Computed values

cubic Be5Pd in No. 216 | DFT (PBEsol) | electrical resistivity at 300 K 26.1 uOhm cm
Ti6CSb2 in P-62m | DFT (PBEsol) (remark: doubtful) | electrical resistivity at 300 K 131.3 uOhm cm